formula	symmetry	theory	net magnetic moment μ [μB per atom]
V2HfO6	P-3m1	optB86b-vdW	0.22